Calculated properties

Formula & Symmetry & System & Method & Remark & Result \\
\hline
Mn2Au3 & I4/mmm & +1% biaxial strain in the (001) plane & PBEsol & - & density of electronic states g(E) within roughly 0.2 eV on either side of the Fermi level 0.437 states/eV per atom; near-E$_{F}$ spin polarization -26.59 %; highest spin magnetic moment among all atomic sites 3.806 μB; orbital magnetic moment μ$_{L}$ of the most magnetic species -0.008 μB; E$_{strain}$ 1.592 meV per atom; mean in-plane stress σ$_{∥}$ (positive = tensile) 1.727 GPa \\
HfZr$_{2}$PtAu$_{2}$Al$_{3}$ & #38 & (001) plane strained biaxially by -1.5% & optB88-vdW & - & density of electronic states g(E) within roughly 0.2 eV on either side of the Fermi level 0.385 states/eV per atom; E$_{strain}$ 6.326 meV per atom; mean in-plane stress σ$_{∥}$ (positive = tensile) -3.630 GPa \\
In7Te & Fm-3m & - & HSE12s+SOC & doubtful & density of electronic states g(E) within roughly 0.2 eV on either side of the Fermi level 0.406 states/eV per atom \\
La$_{2}$Ni$_{4}$Sb$_{2}$CN & #12 & under uniaxial strain of -0.75% in the [010] direction & HSE06 & - & density of electronic states g(E) within roughly 0.2 eV on either side of the Fermi level 0.397 states/eV per atom; E$_{strain}$ 0.364 meV per atom; uniaxial tensile stress (negative in compression) -0.924 GPa \\
Nb & Im-3m & +5.4% shear strain between [110] and [001] & vdW-DF-C09 & - & density of electronic states g(E) within roughly 0.2 eV on either side of the Fermi level 1.499 states/eV per atom; average electron speed at the Fermi level 5.635 10⁵ m/s \\
Ta$_{4}$AlW$_{5}$ & #123 & (100) plane strained biaxially by +2.4% & PBEsol & - & density of electronic states g(E) within roughly 0.2 eV on either side of the Fermi level 0.798 states/eV per atom; E$_{strain}$ 20.70 meV per atom; mean in-plane stress σ$_{∥}$ (positive = tensile) 8.189 GPa \\
PtAlNi & #156 & - & AM05 & - & density of electronic states g(E) within roughly 0.2 eV on either side of the Fermi level 0.770 states/eV per atom \\
CrNiSn & #216 & - & PBEsol+SOC & not the ground state & density of electronic states g(E) within roughly 0.2 eV on either side of the Fermi level 1.149 states/eV per atom; highest spin magnetic moment among all atomic sites 2.266 μB; maximum absolute site-resolved orbital moment m$_{orb}$ 0.026 μB \\
IrCu$_{4}$Al$_{2}$ & #166 & - & HSEsol & - & density of electronic states g(E) within roughly 0.2 eV on either side of the Fermi level 0.268 states/eV per atom \\
Co$_{3}$CuNi$_{4}$ & #8 & (001) plane strained biaxially by -1.5% & r2SCAN & - & density of electronic states g(E) within roughly 0.2 eV on either side of the Fermi level 0.884 states/eV per atom; near-E$_{F}$ spin polarization -69.24 %; highest spin magnetic moment among all atomic sites 1.990 μB; E$_{strain}$ 6.839 meV per atom; mean in-plane stress σ$_{∥}$ (positive = tensile) -7.060 GPa \\
ZrVSi & #189 & constrained to the ZrTiSi lattice & r2SCAN & - & density of electronic states g(E) within roughly 0.2 eV on either side of the Fermi level 0.880 states/eV per atom; near-E$_{F}$ spin polarization -16.08 %; highest spin magnetic moment among all atomic sites 1.747 μB \\
Y2AsBi & P4/mmm & on the lattice of Y2AsSb & r2SCAN+rVV10 & - & density of electronic states g(E) within roughly 0.2 eV on either side of the Fermi level 0.085 states/eV per atom \\
TaIr$_{8}$ & #139 & - & SG4 & - & density of electronic states g(E) within roughly 0.2 eV on either side of the Fermi level 0.860 states/eV per atom \\
Zr$_{2}$CoPtCu$_{2}$Ga$_{2}$ & #115 & - & PBEsol+SOC & - & density of electronic states g(E) within roughly 0.2 eV on either side of the Fermi level 0.653 states/eV per atom \\
ordered WSe$_{0.5}$Te$_{1.5}$ & #6 & ε$_{biax}$ = +2.25% in the (001) plane, all other strains zero & revTPSS & - & density of electronic states g(E) within roughly 0.2 eV on either side of the Fermi level 0.221 states/eV per atom \\
layered LiNiO$_{2}$ & - & at 8 GPa & TPSS & - & density of electronic states g(E) within roughly 0.2 eV on either side of the Fermi level 0.570 states/eV per atom; average electron speed at the Fermi level 1.757 10⁵ m/s; near-E$_{F}$ spin polarization 100 %; highest spin magnetic moment among all atomic sites 0.809 μB \\